Calculated properties

the amorphous phase of InGaZnO4 (3 K/ps quench) (defect-free) was studied in DFT-r2SCAN (remark: such values missed their lab check; a learned potential made the glass), where its highest average absolute ⁶⁷Zn quadrupole coupling constant C_Q of 8 quenched models equals 24.0 MHz, its 1σ variation of the mean ⁶⁷Zn C_Q magnitude across 8 quenched samples equals 1.1 MHz, its gallium-71 mean absolute C_Q (average of 8 quenched samples) equals 15.8 MHz, its mean size of the quadrupole coupling C_Q of ⁷¹Ga, lowest of 8 quenched samples equals 14.6 MHz, its gallium-71 mean absolute C_Q (max of 8 quenched samples) equals 17.6 MHz and its 1σ scatter of the mean quadrupole coupling constant magnitude C_Q of ⁷¹Ga over 8 quenched samples equals 0.9 MHz.